Calculations on (C2H6)(CH4)(HCl)2(PCl2F) in P1 with r²SCAN+rVV10 yield a mass density of 1.41 g/cm3, an energy relative to competing phases of 33 meV per atom and a crystal binding energy relative to isolated atoms of 3.42 eV atom⁻¹.
With r²SCAN, we obtain for Tm₂GaAs₂ in P4/nmm (without spin polarization) a mass density of 8.20 g/cm3 and a DOS at the Fermi level of 0.189 per eV per atom.
With r²SCAN+rVV10, we obtain for GeSe in Cmc21 a mass density of 5.51 g/cm3, an energy relative to competing phases of 62 meV per atom and a crystal binding energy relative to isolated atoms of 3.56 eV atom⁻¹. Experimentally, GeSe (Pnma) has a cohesive energy of 642 kJ/mol (heats of formation). Experimentally, GeSe (orthorhombic, Pnma) has a density of 5.52 g/cm³.
Calculations on CrTi₃O₃N₃ in R3 with r²SCAN yield a mass density of 4.65 g/cm3 and a crystal binding energy relative to isolated atoms of 6.22 eV atom⁻¹.
With r²SCAN, we obtain for PdBe₂ in Pnma a mass density of 6.76 g/cm3, an energy relative to competing phases of 21 meV per atom, a crystal binding energy relative to isolated atoms of 4.33 eV atom⁻¹ and a DOS at the Fermi level of 0.23 per eV per atom.
With r²SCAN+rVV10, we obtain for In₄GaN₅ in Cmc2₁ a mass density of 6.86 g/cm3, an energy relative to competing phases of 15 meV per atom and a crystal binding energy relative to isolated atoms of 4.01 eV atom⁻¹.
With r²SCAN, we obtain for ZnIn₂SnP₄ in P4̄2m a mass density of 4.62 g/cm3, an energy relative to competing phases of 9 meV per atom and a crystal binding energy relative to isolated atoms of 3.20 eV atom⁻¹.
With r²SCAN, we obtain for Mg3BeS4 in I-42m a mass density of 2.14 g/cm3, an energy relative to competing phases of 63 meV per atom and a crystal binding energy relative to isolated atoms of 4.09 eV atom⁻¹.
Calculations on Sr₄YN₃ in R3̄m with r²SCAN yield a mass density of 4.01 g/cm3, an energy relative to competing phases of 52 meV per atom, a crystal binding energy relative to isolated atoms of 4.16 eV atom⁻¹ and a DOS at the Fermi level of 0.20 per eV per atom.
With r²SCAN, we obtain for CoNi₂Ga₂Ge in Cmmm a mass density of 7.81 g/cm3, a crystal binding energy relative to isolated atoms of 4.19 eV atom⁻¹ and a DOS at the Fermi level of 0.408 per eV per atom.
With r²SCAN, we obtain for KTaO₂F in P3₁21 a mass density of 6.68 g/cm3, an energy relative to competing phases of 148 meV per atom, a crystal binding energy relative to isolated atoms of 5.87 eV atom⁻¹ and a DOS at the Fermi level of 0.31 per eV per atom.
Calculations on NbNi₂Zn in Fm3̄m with revTPSS yield a mass density of 8.98 g/cm3 and a DOS at the Fermi level of 0.99 per eV per atom.
Calculations on NaBaTiNbO₆ in R3m with r²SCAN+rVV10 yield a mass density of 5.25 g/cm3, an energy relative to competing phases of 22 meV per atom and a crystal binding energy relative to isolated atoms of 6.33 eV atom⁻¹.
With r²SCAN, we obtain for Ba₃Ta₅O₁₅ in P4/mbm a mass density of 8.13 g/cm3, an energy relative to competing phases of -4 meV per atom, a crystal binding energy relative to isolated atoms of 7.11 eV atom⁻¹ and a DOS at the Fermi level of 0.10 per eV per atom.
With r²SCAN, we obtain for ZnReN₃ in R3c a mass density of 8.92 g/cm3, an energy relative to competing phases of 222 meV per atom and a crystal binding energy relative to isolated atoms of 4.56 eV atom⁻¹.
Calculations on TiReTcTe in P4/nmm with r²SCAN yield a mass density of 12.15 g/cm3, an energy relative to competing phases of 468 meV per atom, a crystal binding energy relative to isolated atoms of 5.21 eV atom⁻¹ and a DOS at the Fermi level of 0.23 per eV per atom.